O$_5$Ta$_2$ (Pmm2), -3.6% uniaxial strain along [010]; PBEsol; first-shell O bond distance (max.): 2.130 Å; mean ε$_{trans}$: 0.803 %
Mg$_2$O$_5$Sn$_3$ (Imm2); SevenNet-0 (machine-learned potential) (remark: without LO-TO splitting); maximum zone-center phonon frequency (no LO-TO splitting): 585 1/cm